Computed values

According to r²SCAN, La5Sc4Au4 [I4/m] has a volume of 27 A^3/atom.
According to r²SCAN, B6Ni12Y [No. 36] has a volume of 10 A^3/atom.